{"formula": "oxidative attack of aqueous H2O2, together with NH3, on the Si–Ge bond of the SiGe model cluster SiH(GeH3)(OH)-GeH3", "case": "3 further explicit waters, etchant at 1 mol/L, its parts already together, multistep oxidation", "xc": "PBE0-D3(BJ)/SMD//B3LYP-D4", "remark": "this method missed its lab check; ωB97M-V's barriers for Ge and SiGe are far above those from measured etch rates", "Gibbs free energy barrier at 25 °C (largest rise from the reactants or any preceding minimum) [kJ/mol]": 38.3, "lg(k/s⁻¹) per bond from Eyring theory at 25 °C and c(preassociated etchant) = 1 mol/L": 6.1}
{"formula": "the aqueous cleavage of the Ge-Ge bond of Ge(OH)3-GeH3 (a cluster model of germanium) by HF with H3O⁺", "case": "3 further explicit waters, etchant at 1 mol/L, its parts already together, associative path", "xc": "PBE0-D3(BJ)/SMD//B3LYP-D4", "remark": "this method missed its lab check; ωB97M-V's barriers for Ge and SiGe are far above those from measured etch rates", "Gibbs free energy barrier at 25 °C (largest rise from the reactants or any preceding minimum) [kJ/mol]": 174.2, "lg(k/s⁻¹) per bond from Eyring theory at 25 °C and c(preassociated etchant) = 1 mol/L": -17.7}
{"formula": "the aqueous cleavage of the Si-N bond of Si(NHSiH3)(NH2)2-NHSiH3 (a cluster model of silicon nitride) by HF with HCl", "case": "3 further explicit waters, etchant at 1 mol/L, its parts already together, an alternative to the lowest path found, associative path", "xc": "r²SCAN-D4/SMD//B3LYP-D4", "remark": "this method missed its lab check; ωB97M-V's Si-N barriers are far below those from measured etch rates", "Gibbs free energy barrier at 25 °C (largest rise from the reactants or any preceding minimum) [kJ/mol]": 33.0}
{"formula": "Si–N bond rupture upon H3PO4 attack on the silicon nitride model compound Si(NH2)3-NH2 in aqueous media", "case": "4 further explicit waters, etchant at 1 mol/L, associative path", "xc": "PBE0-D3(BJ)/SMD//B3LYP-D4", "remark": "this method missed its lab check; ωB97M-V's Si-N barriers are far below those from measured etch rates", "Gibbs free energy barrier at 25 °C (largest rise from the reactants or any preceding minimum) [kJ/mol]": 52.6, "log10 of the per-bond transition state theory rate in s⁻¹ at 25 °C in 1 M etchant": 3.6}
{"formula": "HF-induced Si–Si bond breaking in the water-solvated silicon model cluster SiH3-SiH3", "case": "1 further explicit water, etchant at 1 mol/L, direct path with no adduct", "xc": "r²SCAN-D4/SMD//B3LYP-D4", "remark": "this method missed its lab check; a structure keeps a stray imaginary mode", "Gibbs free energy barrier at 25 °C (largest rise from the reactants or any preceding minimum) [kJ/mol]": 145.3, "log10 of the per-bond transition state theory rate in s⁻¹ at 25 °C in 1 M etchant": -12.7}
{"formula": "aqueous cleavage of the Si-Si bond of SiH-Si at a corner of a ten-atom cage cut from silicon and capped with H, as on a (111) face (a cluster model of silicon) by water (helped by H3PO4)", "case": "3 further explicit waters, etchant at 1 mol/L, associative path", "xc": "LC-ωPBE-D3(BJ)/SMD//B3LYP-D4", "remark": "this method missed its lab check", "Gibbs free energy barrier at 25 °C (largest rise from the reactants or any preceding minimum) [kJ/mol]": 173.2, "log10 of the per-bond transition state theory rate in s⁻¹ at 25 °C in 1 M etchant": -17.5}
{"formula": "Ge-H bond cleavage in Ge(SiH3)3-H (SiGe cluster model) by aqueous NH2O⁻", "case": "3 further explicit waters, etchant at 1 mol/L, associative path", "xc": "LC-ωPBE-D3(BJ)/SMD//B3LYP-D4", "remark": "this method missed its lab check; ωB97M-V's barriers for Ge and SiGe are far above those from measured etch rates", "Gibbs free energy barrier at 25 °C (largest rise from the reactants or any preceding minimum) [kJ/mol]": 131.6, "log10 of the per-bond transition state theory rate in s⁻¹ at 25 °C in 1 M etchant": -10.3}
{"formula": "aqueous Si-N scission with OH⁻ as the etching species (SiF3-N(CH3)SiH3 cluster for SiCN)", "case": "3 further explicit waters, etchant at 1 mol/L, associative path", "xc": "PBE0-D3(BJ)/SMD//B3LYP-D4", "remark": "this method missed its lab check; ωB97M-V's Si-N barriers are far below those from measured etch rates", "Gibbs free energy barrier at 25 °C (largest rise from the reactants or any preceding minimum) [kJ/mol]": 42.0, "log10 of the per-bond transition state theory rate in s⁻¹ at 25 °C in 1 M etchant": 5.4}
{"formula": "H3PO4-mediated Si–O bond hydrolysis in Si(OSiH3)(OH)2–OH (SiO2 cluster model) in water", "case": "3 further explicit waters, etchant at 1 mol/L, an alternative to the lowest path found, associative path", "xc": "LC-ωPBE-D3(BJ)/SMD//B3LYP-D4", "remark": "this method missed its lab check; the vibrations don't confirm a saddle", "Gibbs free energy barrier at 25 °C (largest rise from the reactants or any preceding minimum) [kJ/mol]": 77.0}
{"formula": "bond-breaking attack by aqueous HF, with H3PO4 present, on the Si–O bond of the low-k SiOCH model cluster Si(OSiH3)(CH3)2–OSiH3", "case": "3 further explicit waters, etchant at 1 mol/L, its parts already together, an alternative to the lowest path found, direct path with no adduct", "xc": "PBE0-D3(BJ)/SMD//B3LYP-D4", "remark": "this method missed its lab check", "Gibbs free energy barrier at 25 °C (largest rise from the reactants or any preceding minimum) [kJ/mol]": 91.1}
{"formula": "the aqueous cleavage of the Si-N bond of Si(NH2)(OH)2-NH2 (a cluster model of silicon nitride) by two HF", "case": "3 further explicit waters, etchant at 1 mol/L, its parts already together, an alternative to the lowest path found, associative path", "xc": "LC-ωPBE-D3(BJ)/SMD//B3LYP-D4", "remark": "this method missed its lab check; ωB97M-V's Si-N barriers are far below those from measured etch rates", "Gibbs free energy barrier at 25 °C (largest rise from the reactants or any preceding minimum) [kJ/mol]": 52.2}
{"formula": "the aqueous cleavage of the Mo-O bond of MoO2(OH)-OMoO2OH (a cluster model of MoO3) by HF", "case": "6 further explicit waters, etchant at 1 mol/L, a path on which the metal first binds the new group", "xc": "r²SCAN-D4/SMD//B3LYP-D4", "remark": "this method missed its lab check; the metal has fewer neighbors than in many solids, so may react far more easily than its film; the metal may hold too few waters; ωB97M-V's barriers on metals are below measured ones; forms with a further bridge, which can be much lower, were left out", "Gibbs free energy barrier at 25 °C (largest rise from the reactants or any preceding minimum) [kJ/mol]": 38.8, "log10 of the per-bond transition state theory rate in s⁻¹ at 25 °C in 1 M etchant": 6.0}
{"formula": "aqueous Si-O scission with HF2⁻ as the etching species (SiF3-OSi(OH)3 cluster for SiO2)", "case": "4 further explicit waters, etchant at 1 mol/L, associative path", "xc": "r²SCAN-D4/SMD//B3LYP-D4", "remark": "this method missed its lab check", "Gibbs free energy barrier at 25 °C (largest rise from the reactants or any preceding minimum) [kJ/mol]": 21.7, "log10 of the per-bond transition state theory rate in s⁻¹ at 25 °C in 1 M etchant": 9.0}
{"formula": "aqueous Ga-N scission with OH⁻ as the etching species (GaCl2(H2O)-NHGa(OH)2(H2O) cluster for GaN)", "case": "3 further explicit waters, etchant at 1 mol/L, hydrolysis", "xc": "ωB97M-V/SMD//B3LYP-D4", "remark": "this method missed its lab check; the metal has fewer neighbors than in many solids, so may react far more easily than its film; the metal may hold too few waters; ωB97M-V's barriers on metals are below measured ones; forms with a further bridge, which can be much lower, were left out", "Gibbs free energy barrier at 25 °C (largest rise from the reactants or any preceding minimum) [kJ/mol]": 59.1, "log10 of the per-bond transition state theory rate in s⁻¹ at 25 °C in 1 M etchant": 2.4}
{"formula": "aqueous Si-Si bond cleavage of Si(OH)2-Si by F⁻ plus NH4⁺, ten-atom silicon cage capped with H, edge site, as on the (100) face (cluster model)", "case": "3 further explicit waters, etchant at 1 mol/L, its parts already together, associative path", "xc": "r²SCAN-D4/SMD//B3LYP-D4", "remark": "this method missed its lab check", "Gibbs free energy barrier at 25 °C (largest rise from the reactants or any preceding minimum) [kJ/mol]": 35.2, "lg(k/s⁻¹) per bond from Eyring theory at 25 °C and c(preassociated etchant) = 1 mol/L": 6.6}
{"formula": "Si–O bond cleavage in Si(OSiH3)F2-OSiH3 (a cluster model of SiO2) by H3PO4 in aqueous solution", "case": "1 further explicit water, etchant at 1 mol/L, associative path", "xc": "PBE0-D3(BJ)/SMD//B3LYP-D4", "remark": "this method missed its lab check", "Gibbs free energy barrier at 25 °C (largest rise from the reactants or any preceding minimum) [kJ/mol]": 50.3, "log10 of the per-bond transition state theory rate in s⁻¹ at 25 °C in 1 M etchant": 4.0}